DFT results

- Ni4GeSi [R-3m]: PBEsol (remark: doubtful: the cell's symmetry or starting geometry may have kept it from a lower structure) density of states N(E) averaged over approximately EF ± 0.2 eV 0.675 states/eV per atom
- perovskite-type LaRh3B, at 4 GPa: PBE density of states N(E) averaged over approximately EF ± 0.2 eV 0.727 states/eV per atom, Voigt–Reuss–Hill shear modulus 67.93 GPa, Hill-averaged Young's modulus 181.3 GPa, elastic stiffness coefficient c11 312.1 GPa, elastic stiffness coefficient c12 117.3 GPa, elastic stiffness coefficient c44 53.18 GPa
- Fe5Co3Pt2 [P4/mmm], biaxially strained by -2% in the (001) plane: PW91 density of states N(E) averaged over approximately EF ± 0.2 eV 0.706 states/eV per atom, degree of spin polarisation around EF -54.67 %, largest on-site spin moment 2.978 Bohr magnetons
- Be3Ga [P-6m2]: PBEsol density of states N(E) averaged over approximately EF ± 0.2 eV 0.204 states/eV per atom
- Ba2TiRuO6 [P4/mmm], +1% biaxial strain in the (100) plane: rSCAN density of states N(E) averaged over approximately EF ± 0.2 eV 0.143 states/eV per atom, degree of spin polarisation around EF -78.43 %
- LaVO3 [R-3c], at the lattice parameters of LaNiO3: AM05 density of states N(E) averaged over approximately EF ± 0.2 eV 0.490 states/eV per atom, largest on-site spin moment 0.001 Bohr magnetons; vs lab value: unstrained LaVO3 (phase not stated): ordered moment 1.3 μB (for V, C-type antiferromagnetic phase, approximate)
- SrZn2N2 [P2/m]: LAK density of states N(E) averaged over approximately EF ± 0.2 eV 0.154 states/eV per atom
- CsCl-type YZn: r2SCAN density of states N(E) averaged over approximately EF ± 0.2 eV 0.896 states/eV per atom, Fermi-surface average of vF 3.898 10⁵ m/s
- hcp Ir [P63/mmc], at 10 GPa: r2SCAN density of states N(E) averaged over approximately EF ± 0.2 eV 1.103 states/eV per atom
- WNbS3Se, two-dimensional crystal, in-plane uniaxial ε = -0.75%, ⊥ shortest lattice translation: PBE density of states N(E) averaged over approximately EF ± 0.2 eV 0.524 states/eV per atom, strain energy 0.774 meV atom⁻¹, uniaxial stress as force per unit width (positive for tension) -0.820 N/m
- ReGa2 [P63/mmc]: r2SCAN density of states N(E) averaged over approximately EF ± 0.2 eV 0.333 states/eV per atom
- RuFeGa2 [P4/mmm], at 6 GPa: r2SCAN density of states N(E) averaged over approximately EF ± 0.2 eV 0.903 states/eV per atom, Fermi-surface average of vF 3.201 10⁵ m/s, degree of spin polarisation around EF -66.52 %
- BaLi2 [P6/mmm]: SCAN density of states N(E) averaged over approximately EF ± 0.2 eV 0.712 states/eV per atom, Fermi-surface average of vF 4.622 10⁵ m/s
- LuRu3C [Pm-3m], biaxially strained by -2.4% in the (110) plane: r2SCAN+SOC density of states N(E) averaged over approximately EF ± 0.2 eV 0.589 states/eV per atom
- NaSb [P4/mmm], at the lattice parameters of NaBi: PBE density of states N(E) averaged over approximately EF ± 0.2 eV 0.431 states/eV per atom, Fermi-surface average of vF 9.308 10⁵ m/s
- NaCu2 [Fd-3m]: r2SCAN density of states N(E) averaged over approximately EF ± 0.2 eV 0.269 states/eV per atom, Voigt–Reuss–Hill shear modulus 36.58 GPa, Hill-averaged Young's modulus 93.46 GPa, elastic stiffness coefficient c11 112.3 GPa, elastic stiffness coefficient c12 48.78 GPa, elastic stiffness coefficient c44 40.19 GPa
- TiWO4 [I-4m2], biaxially strained by -2.25% in the (001) plane: LDA density of states N(E) averaged over approximately EF ± 0.2 eV 0.262 states/eV per atom
- TaS2, two-dimensional crystal, in-plane strain: -1%, biaxial: LDA density of states N(E) averaged over approximately EF ± 0.2 eV 0.752 states/eV per atom
- Ca3Zr3Sn2C2 [P-4m2], biaxially strained by +0.5% in the (100) plane: PBE density of states N(E) averaged over approximately EF ± 0.2 eV 0.535 states/eV per atom, strain energy 0.639 meV atom⁻¹, direction-averaged in-plane stress σip (positive for tension) 0.913 GPa
- Fe2Co3Ni3 [Pmmm]: PBEsol density of states N(E) averaged over approximately EF ± 0.2 eV 0.865 states/eV per atom, degree of spin polarisation around EF -61.61 %, largest on-site spin moment 2.680 Bohr magnetons
- monoclinic CoGe: PBE density of states N(E) averaged over approximately EF ± 0.2 eV 0.533 states/eV per atom
- HfTi3Si4 [Pm], -1.2% uniaxial strain along [001]: PBE density of states N(E) averaged over approximately EF ± 0.2 eV 0.281 states/eV per atom
- IrCu [C2/m]: PW91 density of states N(E) averaged over approximately EF ± 0.2 eV 1.275 states/eV per atom
- rock-salt InP: PBE density of states N(E) averaged over approximately EF ± 0.2 eV 0.554 states/eV per atom, Voigt–Reuss–Hill shear modulus 35.33 GPa, Hill-averaged Young's modulus 91.40 GPa, elastic stiffness coefficient c11 142.2 GPa, elastic stiffness coefficient c12 39.61 GPa, elastic stiffness coefficient c44 27.40 GPa; vs lab value: InP (F-43m): shear modulus 33 GPa; InP (zincblende, F-43m): Young's modulus 93.8 GPa (isotropic polycrystal average)